{"compound": "transition state for inward diffusion of F at Al3Sc(111) with mixed Al/Sc termination", "system": "adsorbed fluorine at 10.3 atoms per nm² (9 per cell), only the most loosely bound atom going subsurface, between its most favorable sites on the surface and at most 2.15 Å below it", "method": "rev-vdW-DF2", "remark": "the saddle leads to a state with another adatom moved", "F–Al NN distance [Å]": 1.96, "distance between F and its nearest F neighbour in the adsorbed layer [Å]": 2.53}